{"formula": "AsTe2", "sg": "P-3m1", "xc": "HSE12s", "remark": "doubtful: the k-mesh, or the interpolation on it, may be too coarse", "electronic density of states near the Fermi level (within about 0.2 eV) [states/eV per atom]": 0.591, "Fermi-surface average of v_F [10⁵ m/s]": 10.03}